First-principles data

According to HSE06, chalcopyrite cadmium silicon diphosphide has a computed direct gap Eg^dir of 1.98 eV. In the lab, it shows a smallest direct gap of 2.75 eV (chalcopyrite, 300 K, A, B, C transitions unresolved, electroreflectance).

At the r²SCAN level, hexagonal barium aluminum hafnium oxide Ba4Al2Hf2O11 (P63/mmc, hexagonal) shows a computed direct gap Eg^dir of 2.74 eV.

According to HSE06, tetragonal cesium mercury fluoride Cs2HgF4 (I4/mmm, tetragonal) has a computed direct gap Eg^dir of 5.29 eV.

According to HSE06, trigonal Li2GeF6 (lithium hexafluorogermanate) (P-31m, trigonal) has a computed direct gap Eg^dir of 9.00 eV.

At the r²SCAN+rVV10 level, monoclinic cesium sulfide CsS2 (Cm, monoclinic) shows a computed direct gap Eg^dir of 1.45 eV.

According to HSE06, trigonal Y2O2Te (yttrium oxytelluride) (P-3m1, trigonal) has a computed direct gap Eg^dir of 1.59 eV and a D_calc of 5.94 g/cm³.

According to HSE06, tetragonal copper scandium telluride CuScTe2 (I-42d, tetragonal) has a computed direct gap Eg^dir of 2.00 eV.

According to r²SCAN, orthorhombic scandium hafnium fluoride ScHfF7 (Cmmm, orthorhombic) has a computed direct gap Eg^dir of 6.04 eV.

At the HSE06 level, Ba2InO3Cl (P4/nmm) shows a computed direct gap Eg^dir of 4.10 eV.

At the HSE06 level, hexagonal Th2COSe (P63mc, hexagonal) shows a computed direct gap Eg^dir of 2.18 eV.

At the HSE06 level, orthorhombic RbSi3P3 (Cmc21, orthorhombic) shows a computed direct gap Eg^dir of 1.82 eV.

At the r²SCAN+rVV10 level, trigonal MgIBr (P-3m1, trigonal) shows a computed direct gap Eg^dir of 3.87 eV.

At the GGA-PBE level, orthorhombic Cs3NO4 (Pmmn, orthorhombic) shows a computed direct gap Eg^dir of 3.33 eV.

At the HSE06 level, trigonal lead tin oxide PbSn2O6 (P-31m, trigonal) shows a computed direct gap Eg^dir of 1.28 eV.

According to HSE06, hexagonal ordered Hg0.5Cd0.5O (P63/mmc, hexagonal) has a computed direct gap Eg^dir of 1.93 eV.

At the r²SCAN level, InTiO2(AsO4) (P-1) shows a computed direct gap Eg^dir of 3.68 eV.